Q: What does r2SCAN give for the vanadium titanium carbide VTi<sub>5</sub>C<sub>6</sub> [No. 12] (-0.75% biaxial strain parallel to (100))?
A: The maximum distance from C to its first-shell neighbors is 2.170 Å and the strain perpendicular to the (100) plane is 0.383 %.

Task: estimate the WC result for americium(IV) oxide [No. 141] (remark: doubtful).
Answer: electronic density of states near the Fermi level (within about 0.2 eV) 0.773 states/eV per atom and DOS spin polarization near E<sub>F</sub> 100 %

Q: What does r2SCAN give for the mercury bismuth iodide Hg<sub>3</sub>BiI<sub>3</sub> [No. 6]?
A: The d<sub>min</sub>(Hg–first shell) is 2.764 Å and the maximum distance from Hg to its first-shell neighbors is 3.219 Å.

Task: estimate the HSE06 result for the scandium magnesium zinc oxide Sc<sub>6</sub>MgZnO<sub>2</sub> [No. 225] (+1.6% biaxial strain parallel to (110)).
Answer: electronic density of states near the Fermi level (within about 0.2 eV) 0.425 states/eV per atom, strain energy per atom 6.164 meV/atom and ⟨σ<sub>∥</sub>⟩ (tension positive) 3.458 GPa

Q: What does PET-OMat-S (machine-learned potential) give for the yttrium manganese oxide Y<sub>3</sub>MnO [No. 127] (remark: without LO-TO splitting)?
A: The maximum zone-center phonon frequency (no LO-TO splitting) is 333 cm^-1.

Q: What does PBEsol give for the lead mercury selenide Pb<sub>3</sub>HgSe<sub>4</sub> [No. 1]?
A: The formation enthalpy is -0.41 eV/atom.

Task: estimate the RPA@PBEsol result for CoNi [R-3m] (remark: doubtful: it includes the strain energy of another functional's geometry).
Answer: formation enthalpy 0.00 eV/atom

Q: What does MACE-MPA-0 (machine-learned potential) give for ordered RuGe<sub>0.4</sub>Si<sub>0.6</sub> [No. 10]?
A: The G<sub>Hill</sub> is 101.8 GPa, the aggregate Young's modulus Y (VRH) is 273.7 GPa, the ν<sub>H</sub> is 0.343, the longitudinal sound speed in the polycrystalline material is 6.773 km/s, the shear sound speed (polycrystalline) is 3.307 km/s and the Debye temperature from elastic wave velocities is 469.1 K.

Task: estimate the HSE06 result for Mg2Ta3O8 [C2/m] (remark: doubtful: a missing or small moment may come from starting with too little spin, or none).
Answer: calculated E<sub>gap</sub> 0.00 eV

Q: What does SG4 give for BaIn<sub>2</sub> intermetallic [No. 191]?
A: The bulk modulus B<sub>0</sub> is 30 GPa.

Task: estimate the HSE06 result for Fe3As [Pm-3m].
Answer: electronic density of states near the Fermi level (within about 0.2 eV) 0.246 states/eV per atom, DOS spin polarization near E<sub>F</sub> -9.64 % and largest local magnetic moment (spin contribution) 3.119 μB

Q: What does PBEsol give for trisilver phosphate [No. 215]?
A: The R at 589 nm is 13.37 %, the RI at 589 nm is 2.088, the optical extinction coefficient at a wavelength of 589 nm is 0.324, the RI at 193 nm is 2.088 and the optical extinction coefficient at a wavelength of 193 nm is 0.808.
In experiments on Ag3PO4 (cubic H2_1, P-43n), the refractive index is 1.975 (at 589 nm).

Q: What does MS1 give for the calcium lanthanum oxide CaLa<sub>2</sub>O<sub>4</sub> [No. 227] (at the lattice parameters of CaLu<sub>2</sub>O<sub>4</sub>)?
A: The calculated minimum direct band gap is 4.000 eV.

Q: What does r2SCAN give for Ca<sub>2</sub>Pt<sub>2</sub>Zn intermetallic [No. 71]?
A: The electronic density of states near the Fermi level (within about 0.2 eV) is 0.385 states/eV per atom.

Task: estimate the PBEsol result for SrPdPO<sub>6</sub> [No. 149] (remark: without LO-TO splitting).
Answer: maximum zone-center phonon frequency (no LO-TO splitting) 730 cm^-1

Task: estimate the PBEsol result for NaLiRaSnS<sub>4</sub> [No. 82].
Answer: atomic volume 25.1 Å³/atom